{"formula": "Cl1 F3 Pd2", "sg": "No. 31", "xc": "r2SCANh", "theoretical least direct gap [eV]": 2.19, "density [g/cm³]": 5.47}
{"formula": "B1 C3 Ca2 N3", "sg": "No. 160", "xc": "DFT-r2SCAN", "theoretical least direct gap [eV]": 1.41}